DFT results

Calculations on Y₂ZrGeTe₆ [#31] with r2SCAN+rVV10 yield a formation energy of -1.07 eV per atom. Calculations on Sn₂TaO₆ [#52] with r2SCAN+rVV10 yield a formation energy of -2.36 eV per atom. With HSE06+D3, we obtain for CsTl₃In₄Se₆ [#12] a formation energy of -0.65 eV per atom. With r2SCAN, we obtain for Ca₃TeSe₂ [#70] a formation energy of -2.17 eV per atom. With r2SCAN, we obtain for Mg3B6C8 [P63] a formation energy of -0.16 eV per atom. With r2SCAN+rVV10, we obtain for GeV₂Se₅ [#6] a formation energy of -0.66 eV per atom. With r2SCAN, we obtain for copper zirconate [#14] a formation energy of -2.50 eV per atom. Calculations on PtCdIn₂ [#63] with r2SCAN yield a formation energy of -0.38 eV per atom. Calculations on Ba₂MnAuTe₂F₃ [#12] with r2SCAN+rVV10 yield a formation energy of -2.41 eV per atom. With r2SCAN, we obtain for Li₂NiMo₃N₆ [#182] a formation energy of -0.58 eV per atom. Calculations on Cr3VS8 [P63/mmc] with r2SCAN yield a formation energy of -0.78 eV per atom. Calculations on rhombohedral bismuth(III) selenide with r2SCAN+D4 yield a formation energy of -0.44 eV per atom. When Bi2Se3 (R-3m) is measured, the formation enthalpy is -33.9 kcal/mol (298 K, vapour pressure). Calculations on LaNdAl2O6 [P4/nbm] with r2SCAN yield a formation energy of -3.59 eV per atom. Calculations on SrAu₄S₃ [#12] with r2SCAN yield a formation energy of -0.63 eV per atom. Calculations on RhMo₂Te₄ [#1] with r2SCAN+rVV10 yield a formation energy of -0.33 eV per atom. Calculations on Be₂(NO₃)₃F [#5] with r2SCAN+rVV10 yield a formation energy of -1.10 eV per atom.